Computed values

Within r2SCAN+rVV10, a bilayer of MoSiGeN4 (N-Si-N-Mo-N-Ge-N from the bottom) with its upper layer shifted 5/6 of the cell's long diagonal from AbBcBbA AbBcBbA stacking (sites lettered from the bottom, anions in capitals, AbBcBbA BcCaCcB is at 1/3) (remark: not checked against measurements) is found to have an energy relative to AbBcBbA BcCaCcB stacking of 40.52 meV per unit cell, a vertical separation between the closest atomic planes of neighboring layers of 3.202 angstrom and a potential step ΔV (upper minus lower vacuum) of -1074.3 mV.